First-principles data

| Formula | System | Theory | Remark | Result |
|---|---|---|---|---|
| Ga vacancy near the interface of coherently strained Al₀.₅Ga₀.₅N on GaN(0001) | 4.2 Å into the GaN from interface 2, the N face, (000-1), of GaN against Al0.5Ga0.5N, at a site bonded to 4 N | HSE06 hybrid DFT | one site in one model; this method missed its lab check | isotropic HFCC (14N) of the atom with the largest spin population, charge state -2 38.4 MHz |
| Al vacancy near the interface of pseudomorphic Al₀.₂₅Ga₀.₇₅N on GaN(0001) | 1.6 Å into the Al0.25Ga0.75N from interface 1, the Ga face, (0001), of GaN against Al0.25Ga0.75N, at a site bonded to 4 N | HSE06 hybrid DFT | one site in one model; this method missed its lab check | isotropic HFCC (14N) of the atom with the largest spin population, charge state -2 37.9 MHz |
| N dangling bond backed by two Si and one Ga, with the N replaced by O, near the Si₃N₄/polar Al₀.₂₅Ga₀.₇₅N interfaces | 1.4 Å into the amorphous Si3N4 from interface 1, the metal face, (0001), of Al0.25Ga0.75N against Si3N4 | HSE06 hybrid DFT | one site in one model; the defect moves or rebonds away from this site; this method missed its lab check | isotropic HFCC (14N) of the atom with the largest spin population, charge state +1 30.7 MHz |
| N_O with an additional H near the a-SiO₂/a-InGaZnO₄ interface, model 2 | 3.5 Å into the amorphous InGaZnO4 from interface 2 | HSE06 hybrid DFT | one site in one model; the passivant doesn't stay bonded at the defect; its depth differs with its charge; this method missed its lab check | isotropic HFCC (14N) of the atom with the largest spin population, charge state +5 50.7 MHz |